According to HISS, the (100) surface of Mg2Cd3S3Se2 [Imm2] (6.2 Å film) has an E_vac − E_CBM of 3.45 eV. At the HSEsol+SOC level, the (100) stannite Cu2HgGeTe4 surface (9.2 Å thin film) shows a calculated minimum direct band gap of 0.451 eV. At the r2SCAN level, a neutral vacancy on the Sr sublattice in Sr2Pd3Ge [#166] (24-atom supercell, elemental reference states) shows an E_form of 0.75 eV. At the HISS level, the (001) Hf6Fe5Ni surface [#71] (19.8 Å thin film) shows an electronic DOS in a window of about ±0.2 eV centered on the Fermi energy of 0.439 states/eV per atom. According to r2SCAN, Ba2GeNAs [#11] has a calculated highest occupied to lowest unoccupied eigenvalue gap of 0.163 eV. According to HSE06, neutral In on the Al site (site 2 of 2) in ordered In0.4Al0.6P [#119] (30 atoms per supercell) has a calculated largest eigenvalue gap in the neighborhood of the Fermi level of 2.124 eV and a calculated highest occupied to lowest unoccupied eigenvalue gap of 2.124 eV. At the r2SCAN level, a neutral Pt vacancy (10-fold site) in Pt5InBi [P4/mmm] (28-atom cell, from the pure elements) shows an E_form of 0.65 eV. At the HSE06 level, Sr2ScSbO6 [#12] shows a calculated largest eigenvalue gap in the neighborhood of the Fermi level of 5.617 eV and a calculated highest occupied to lowest unoccupied eigenvalue gap of 5.617 eV. According to r2SCAN+rVV10, YPdBC [#129] has an electronic DOS in a window of about ±0.4 eV centered on the Fermi energy of 0.199 states/eV per atom. According to PBEsol, LaRh2CoB [#123] has a unit cell dimension a of 4.212 Å and a c lattice constant of 4.052 Å. At the LDA level, Al6As5N [#157] (remark: doubtful: it includes the strain energy of another functional's geometry) shows a ΔH_f of -0.61 eV/atom. At the HSE06 level, a (11-20) film of Mg3Pd (about 12 Å thick, with Li for the outermost Mg) shows a work function φ of 3.19 eV. At the r2SCAN level, a Si dopant on an As site in In2AlAs2Sb [#119] (substitution level 1/10) shows a unit cell dimension a of 4.280 Å, a c lattice constant of 18.61 Å, a mean distance between the dopant and its 4 nearest neighbours of 2.507 Å and a relative change in volume per atom of -0.090 %. At the BLYP level, a Ge dopant on a Nb site in indium niobate (InNbO4) [#13] (substitution level 1/4) shows a total magnetic moment per cell of 1 μB and a max. atomic spin moment m_s of 0.315 μB. At the PBEsol+DMFT level, Ca3FeN3 [#63] shows a largest persistent d-electron local moment in the paramagnet of 2.624 μB and a largest instantaneous d-shell magnetic moment of 2.891 μB. At the r2SCAN level, the (001) GdRu2B2 surface [#70] (4.9 Å thin film) shows a work function φ of 3.30 eV. According to GAM, Ca6Zn5Ga [#65] has an electronic DOS in a window of about ±0.4 eV centered on the Fermi energy of 0.647 states/eV per atom. At the DD-RSH-CAM level, a P dopant on a S site (1-fold site) in Bi2OS2 [#129] (P doping level: 5%) shows a calculated highest occupied to lowest unoccupied eigenvalue gap of 0.758 eV, a total magnetic moment per cell of 1 μB and a max. atomic spin moment m_s of 0.333 μB. According to PBEsol, a Si dopant on a Ge site in LaCu3Ge2 [#194] (substitution level 1/12) has an electronic DOS in a window of about ±0.4 eV centered on the Fermi energy of 0.399 states/eV per atom. At the PBEsol level, Sn3Ge3Se4Te2 [Cm] shows a Hill shear modulus of 24.79 GPa, an aggregate Young's modulus Y (VRH) of 61.80 GPa and a ν_VRH of 0.246. At the mBEEF level, In3S4 [#2] shows an electronic DOS in a window of about ±0.4 eV centered on the Fermi energy of 0.182 states/eV per atom. According to r2SCAN, a Sb dopant on a Pb site (site 2 of 4) in ordered PbS0.125Te0.875 [#2] (substitution level 1/16) has a substitution energy E_sub of 1.71 eV. According to r2SCAN, the (110) Ba2Zr3O8 surface [#12] (17.2 Å thin film) has an IP of 5.22 eV. According to r2SCAN, LaY5SbAs5 [#1] has a calculated band-gap energy of 0.00 eV.